LC-ωPBE-D3(BJ)/SMD//B3LYP-D4 gives the aqueous cleavage of the Si-O bond of Si(CH3)3-OSiH3 (a cluster model of a low-k organosilicate) by HF with H3O⁺ (3 further explicit waters, etchant at 1 mol/L, its parts already together, direct path with no adduct) (remark: this method missed its lab check) a ΔG‡(25 °C, largest rise from reactants or any earlier minimum) of 83.8 kJ mol⁻¹ and a log10 k (Eyring, per bond, k in s⁻¹, 25 °C, 1 M preassociated etchant) of -1.9.
LC-ωPBE-D3(BJ)/SMD//B3LYP-D4 predicts that the aqueous cleavage of the Si-N bond of Si(NH2)2(OH)-N(SiH3)2 (a cluster model of silicon nitride) by H3PO4 (3 further explicit waters, etchant at 1 mol/L, associative path) (remark: this method missed its lab check; probably overstates the barrier, as another protonated group would leave first; ωB97M-V's Si-N barriers are far below those from measured etch rates) has a free energy of activation ΔG_act (25 °C, max. rise from reactants or any prior minimum, even off-path) of 49.6 kJ mol⁻¹ and a decadic logarithm of the Eyring–Polanyi rate per bond in s⁻¹ at 25 °C with etchant at 1 mol dm⁻³ of 4.1.
DLPNO-CCSD(T)/CBS//B3LYP-D4 plus ωB97M-V/SMD solvation gives Si-H bond cleavage in Si(GeH3)(OH)2-H (a cluster model of SiGe) by F⁻ in aqueous solution (3 further explicit waters, etchant at 1 mol/L, an alternative to the lowest path found, associative path) (remark: this method missed its lab check) a ΔG‡(25 °C, largest rise from reactants or any earlier minimum) of 86.1 kJ mol⁻¹.
r2SCAN-D4/SMD//B3LYP-D4 predicts that water-induced Si–Ge bond scission in aqueous SiH(SiH3)2-GeH3 (a molecular model of SiGe) (3 further explicit waters, in pure water, an alternative to the lowest path found, associative path) (remark: this method missed its lab check; ωB97M-V's barriers for Ge and SiGe are far above those from measured etch rates) has a ΔG‡(25 °C, largest rise from reactants or any earlier minimum) of 121.0 kJ mol⁻¹.
DLPNO-CCSD(T)/CBS//B3LYP-D4 plus ωB97M-V/SMD solvation predicts that F⁻-induced Si–N bond scission in Si(NH2)2F-NHSiH3 (a cluster representing silicon nitride) in water (2 further explicit waters, etchant at 1 mol/L, a second alternative to the lowest path found, associative path) (remark: this method missed its lab check; ωB97M-V's Si-N barriers are far below those from measured etch rates) has a ΔG‡(25 °C, largest rise from reactants or any earlier minimum) of 75.2 kJ mol⁻¹.
ωB97M-V/SMD//B3LYP-D4 predicts that the aqueous cleavage of the Si-O bond of Si(CH3)3-OSiH3 (a cluster model of a low-k organosilicate) by HF with acetic acid (3 further explicit waters, etchant at 1 mol/L, its parts already together, direct path with no adduct) (remark: this method missed its lab check) has a ΔG‡(25 °C, largest rise from reactants or any earlier minimum) of 91.9 kJ mol⁻¹ and a log10 k (Eyring, per bond, k in s⁻¹, 25 °C, 1 M preassociated etchant) of -3.3.
PBE0-D3(BJ)/SMD//B3LYP-D4 predicts that Si–C bond hydrolysis of the low-k SiCOH model cluster Si(CH3)2(OH)-CH3 in liquid water (3 further explicit waters, in pure water, dissociative path) (remark: this method missed its lab check) has a ΔG‡(25 °C, largest rise from reactants or any earlier minimum) of 191.1 kJ mol⁻¹ and a common logarithm of the transition-state theory (TST) rate per bond per second in pure water at 25 °C of -20.7.
LC-ωPBE-D3(BJ)/SMD//B3LYP-D4 gives F⁻-induced Ti–O bond scission in the TiO2 model cluster Ti(OH)2F-OTi(OH)3 in water (3 further explicit waters, etchant at 1 mol/L, a path on which the metal first binds the new group) (remark: this method missed its lab check; the metal has fewer neighbors than in many solids, so may react far more easily than its film; the metal may hold too few waters; ωB97M-V's barriers on metals are below measured ones; forms with a further bridge, which can be much lower, were left out) a ΔG‡(25 °C, largest rise from reactants or any earlier minimum) of 44.3 kJ mol⁻¹ and a decadic logarithm of the Eyring–Polanyi rate per bond in s⁻¹ at 25 °C with etchant at 1 mol dm⁻³ of 5.0.
ωB97M-V/SMD//B3LYP-D4 gives Si–O bond cleavage in Si(OSiH3)F2-OSiH3 (SiO2 cluster model) by two HF molecules in aqueous solution (3 further explicit waters, etchant at 1 mol/L, its parts already together, an alternative to the lowest path found, associative path) (remark: this method missed its lab check) a ΔG‡(25 °C, largest rise from reactants or any earlier minimum) of 48.7 kJ mol⁻¹.
ωB97M-V/SMD//B3LYP-D4 gives Si–Cl bond cleavage in Si(OH)3-Cl by F⁻ in aqueous solution (3 further explicit waters, etchant at 1 mol/L, associative path) (remark: this method missed its lab check) a ΔG‡(25 °C, largest rise from reactants or any earlier minimum) of 24.1 kJ mol⁻¹, a decadic logarithm of the Eyring–Polanyi rate per bond in s⁻¹ at 25 °C with etchant at 1 mol dm⁻³ of 8.6 and a log_10 of the per-bond second-order Eyring rate constant (M⁻¹ s⁻¹) at 25 °C in the dilute limit of 8.6.
LC-ωPBE-D3(BJ)/SMD//B3LYP-D4 gives the aqueous oxidation of the Ge-Ge bond of Ge(GeH3)(SiH3)(OH)-GeH3 (a cluster model of SiGe) by peracetic acid (3 further explicit waters, etchant at 1 mol/L, one-step oxidation) (remark: this method missed its lab check; B3LYP-D4 and ωB97M-V disagree, so the saddle may be misplaced; ωB97M-V's barriers for Ge and SiGe are far above those from measured etch rates) a ΔG‡(25 °C, largest rise from reactants or any earlier minimum) of 157.1 kJ mol⁻¹ and a decadic logarithm of the Eyring–Polanyi rate per bond in s⁻¹ at 25 °C with etchant at 1 mol dm⁻³ of -14.7.
PBE0-D3(BJ)/SMD//B3LYP-D4 gives H3PO4 attack on a Si(OSiH3)(OH)2-OSiH3 cluster representing SiO2 with Si–O bond rupture in aqueous medium (3 further explicit waters, etchant at 1 mol/L, associative path) (remark: this method missed its lab check) a ΔG‡(25 °C, largest rise from reactants or any earlier minimum) of 63.9 kJ mol⁻¹ and a decadic logarithm of the Eyring–Polanyi rate per bond in s⁻¹ at 25 °C with etchant at 1 mol dm⁻³ of 1.6.
ωB97M-V/SMD//B3LYP-D4 gives the aqueous cleavage of the Si-N bond of Si(NH2)2F-NHSiH3 (a cluster model of silicon nitride) by water (helped by acetic acid) (3 further explicit waters, etchant at 1 mol/L, associative path) (remark: this method missed its lab check; probably overstates the barrier, as another protonated group would leave first; ωB97M-V's Si-N barriers are far below those from measured etch rates) a free energy of activation ΔG_act (25 °C, max. rise from reactants or any prior minimum, even off-path) of 34.1 kJ mol⁻¹ and a decadic logarithm of the Eyring–Polanyi rate per bond in s⁻¹ at 25 °C with etchant at 1 mol dm⁻³ of 6.8.
ωB97M-V/C-PCM//B3LYP-D4 gives Si–F bond cleavage in Si(OH)2F-F via acid hydrolysis with H3O⁺ in water (3 further explicit waters, etchant at 1 mol/L, associative path) (remark: this method missed its lab check; probably too high, as the hydronium must stay beside the bond) a ΔG‡(25 °C, largest rise from reactants or any earlier minimum) of 115.5 kJ mol⁻¹ and a decadic logarithm of the Eyring–Polanyi rate per bond in s⁻¹ at 25 °C with etchant at 1 mol dm⁻³ of -7.4.
PBE0-D3(BJ)/SMD//B3LYP-D4 gives the Ga-O bond-breaking step in the aqueous HF etching of In, Ga, Zn or Sn oxide (e.g. IGZO or ITO, modeled by the Ga(OH)2(H2O)-OZn(OH)(H2O)2 cluster) (3 further explicit waters, etchant at 1 mol/L, a path on which the metal first binds the new group) (remark: this method missed its lab check; the metal has fewer neighbors than in many solids, so may react far more easily than its film; the metal may hold too few waters; ωB97M-V's barriers on metals are below measured ones; forms with a further bridge, which can be much lower, were left out) a ΔG‡(25 °C, largest rise from reactants or any earlier minimum) of 31.5 kJ mol⁻¹ and a decadic logarithm of the Eyring–Polanyi rate per bond in s⁻¹ at 25 °C with etchant at 1 mol dm⁻³ of 7.3.
ωB97M-V/SMD//B3LYP-D4 gives the aqueous cleavage of the Si-Si bond of SiF-Si at a corner of a ten-atom cage cut from silicon and capped with H, as on a (111) face (a cluster model of silicon) by HF (3 further explicit waters, etchant at 1 mol/L, associative path) (remark: this method missed its lab check; a lower path may exist) a ΔG‡(25 °C, largest rise from reactants or any earlier minimum) of 100.1 kJ mol⁻¹, a decadic logarithm of the Eyring–Polanyi rate per bond in s⁻¹ at 25 °C with etchant at 1 mol dm⁻³ of -4.7 and a log_10 of the per-bond second-order Eyring rate constant (M⁻¹ s⁻¹) at 25 °C in the dilute limit of -4.7.
PBE0-D3(BJ)/SMD//B3LYP-D4 gives the splitting of Si(OSiH3)2(SiH3)-SiH3 (a cluster standing in for silicon buried under its native oxide film) at its Si-Si bond by HF2⁻ dissolved in water (3 further explicit waters, etchant at 1 mol/L, associative path) (remark: this method missed its lab check; B3LYP-D4 and ωB97M-V disagree, so the saddle may be misplaced) a ΔG‡(25 °C, largest rise from reactants or any earlier minimum) of 66.9 kJ mol⁻¹ and a decadic logarithm of the Eyring–Polanyi rate per bond in s⁻¹ at 25 °C with etchant at 1 mol dm⁻³ of 1.1.
ωB97M-V/C-PCM//B3LYP-D4 predicts that the aqueous cleavage of the As-O bond of As(OH)2-OAs(OH)2 (a cluster model of the native oxide of a III-V compound of As) by H3PO4 (3 further explicit waters, etchant at 1 mol/L, direct path with no adduct) (remark: this method missed its lab check) has a ΔG‡(25 °C, largest rise from reactants or any earlier minimum) of 60.9 kJ mol⁻¹ and a decadic logarithm of the Eyring–Polanyi rate per bond in s⁻¹ at 25 °C with etchant at 1 mol dm⁻³ of 2.1.
r2SCAN-D4/SMD//B3LYP-D4 predicts that the aqueous cleavage of the Si-N bond of Si(OH)3-N(SiH3)2 (a cluster model of silicon nitride) by HF2⁻ with NH4⁺ (3 further explicit waters, etchant at 1 mol/L, its parts already together, an alternative to the lowest path found, associative path) (remark: this method missed its lab check; ωB97M-V's Si-N barriers are far below those from measured etch rates) has a ΔG‡(25 °C, largest rise from reactants or any earlier minimum) of 66.0 kJ mol⁻¹.
ωB97M-V/SMD//B3LYP-D4 gives Ge–Si bond cleavage in Ge(OH)2F-SiH3 (a cluster model of SiGe) by HF2⁻ in aqueous solution (3 further explicit waters, etchant at 1 mol/L, an alternative to the lowest path found, associative path) (remark: this method missed its lab check; ωB97M-V's barriers for Ge and SiGe are far above those from measured etch rates) a ΔG‡(25 °C, largest rise from reactants or any earlier minimum) of 159.0 kJ mol⁻¹.
LC-ωPBE-D3(BJ)/SMD//B3LYP-D4 gives the Ti(OH)3-NH2 + HF2⁻ reaction in water (Ti–N cleavage, cluster model of an oxidized Ti nitride surface) (3 further explicit waters, etchant at 1 mol/L, a path on which the metal first binds the new group) (remark: this method missed its lab check; the metal has fewer neighbors than in many solids, so may react far more easily than its film; the metal may hold too few waters; ωB97M-V's barriers on metals are below measured ones) a ΔG‡(25 °C, largest rise from reactants or any earlier minimum) of 26.8 kJ mol⁻¹ and a decadic logarithm of the Eyring–Polanyi rate per bond in s⁻¹ at 25 °C with etchant at 1 mol dm⁻³ of 8.1.
ωB97M-V/C-PCM//B3LYP-D4 gives the aqueous cleavage of the Si-N bond of Si(NH2)3-N(SiH3)2 (a cluster model of silicon nitride) by acetic acid (3 further explicit waters, etchant at 1 mol/L, associative path) (remark: this method missed its lab check; probably overstates the barrier, as another protonated group would leave first; ωB97M-V's Si-N barriers are far below those from measured etch rates) a ΔG‡(25 °C, largest rise from reactants or any earlier minimum) of 98.3 kJ mol⁻¹ and a decadic logarithm of the Eyring–Polanyi rate per bond in s⁻¹ at 25 °C with etchant at 1 mol dm⁻³ of -4.4.
LC-ωPBE-D3(BJ)/SMD//B3LYP-D4 gives F⁻-induced Si–O bond scission in the SiO2 model cluster Si(OSiH3)2(OH)-OSiH3 in water (3 further explicit waters, etchant at 1 mol/L, associative path) (remark: this method missed its lab check) a ΔG‡(25 °C, largest rise from reactants or any earlier minimum) of 84.8 kJ mol⁻¹ and a decadic logarithm of the Eyring–Polanyi rate per bond in s⁻¹ at 25 °C with etchant at 1 mol dm⁻³ of -2.1.
ωB97M-V/SMD//B3LYP-D4 gives the Si(NH2)3-NH2 + H2SO4 reaction in water (Si–N bond breaking, silicon nitride cluster model) (3 further explicit waters, etchant at 1 mol/L, its parts already together, associative path) (remark: this method missed its lab check; ωB97M-V's Si-N barriers are far below those from measured etch rates) a free energy of activation ΔG_act (25 °C, max. rise from reactants or any prior minimum, even off-path) of 43.5 kJ mol⁻¹ and a log10 k (Eyring, per bond, k in s⁻¹, 25 °C, 1 M preassociated etchant) of 5.2.